Computed values

a non-bridging O bonded to one Si, replaced by Cl, near the interface of a-SiO₂ on single-layer MoS₂ (0.5 Å deep in a-SiO₂, measured from interface 1) was studied in HSE06+D3(BJ) (remark: one site in one model; not checked against measurements), where its passivation reaction energy (negative if exothermic) exchanging atoms with Cl2 molecules and O2 molecules (Fermi level at mid-gap of monolayer MoS2) equals -0.87 eV.